{"formula": "NiSnSb2", "sg": "P-1", "case": "temperature: 1200", "xc": "PET-MAD, by classical dynamics at 300 K", "coefficient of linear thermal expansion (CLTE) at room temperature from MD simulations using a universal machine-learning potential [10⁻⁶/K]": 11.5}
{"formula": "Ir3Si", "sg": "I4/mcm, No. 140", "case": "temperature: 1600", "xc": "PET-MAD, by classical dynamics at 300 K", "coefficient of linear thermal expansion (CLTE) at room temperature from MD simulations using a universal machine-learning potential [10⁻⁶/K]": 8.7}
{"formula": "half-Heusler TiFeSb", "case": "temperature: 1600", "xc": "PET-OMat, by classical dynamics at 300 K", "coefficient of linear thermal expansion (CLTE) at room temperature from MD simulations using a universal machine-learning potential [10⁻⁶/K]": 9.4}
{"formula": "ZnWO4", "sg": "P2/c, No. 13", "case": "temperature: 1600", "xc": "PET-MAD, by classical dynamics at 300 K", "coefficient of linear thermal expansion (CLTE) at room temperature from MD simulations using a universal machine-learning potential [10⁻⁶/K]": 10.9}
{"formula": "ZrVF6", "sg": "Fm-3m, No. 225", "case": "temperature: 800", "xc": "PET-OMat, by classical dynamics at 300 K", "coefficient of linear thermal expansion (CLTE) at room temperature from MD simulations using a universal machine-learning potential [10⁻⁶/K]": -1.9}
{"formula": "CaNbF6", "sg": "R-3m", "case": "temperature: 800", "xc": "PET-OMat, by classical dynamics at 300 K", "coefficient of linear thermal expansion (CLTE) at room temperature from MD simulations using a universal machine-learning potential [10⁻⁶/K]": -5.2}
{"formula": "MgAgSb", "sg": "F-43m, No. 216", "case": "temperature: 800", "xc": "PET-MAD, by classical dynamics at 300 K", "coefficient of linear thermal expansion (CLTE) at room temperature from MD simulations using a universal machine-learning potential [10⁻⁶/K]": 21.5}